First-principles data

## Janus PtSSe, two-dimensional structure, 2-layer
LDA results
remark: doubtful
ionization potential: 5.90 eV

## MoSTe (P3m1), two-dimensional structure, 2-layer
LDA results
remark: doubtful
ionization potential: 6.09 eV